r²SCAN+rVV10 run on a-SiO₂ with 4.1 surface OH sites per nm², band of the O-H stretch of hydrogen-bonded OH bonded to Si (the lower in wavenumber of 2 such; one mode per cell) at the reacting site after the step O-H* + O-Ru(C5H5)* → (O)2Ru* + CpH (earlier: RuCp2 binds at O-H and loses Cp as CpH), A_cell = 1.5 nm² (remark: not checked against measurements; one small patch, and a learned potential made the glass; the product may have lower forms) finished: I_IR per cell (E ⊥ surface) = 0.8 km/mol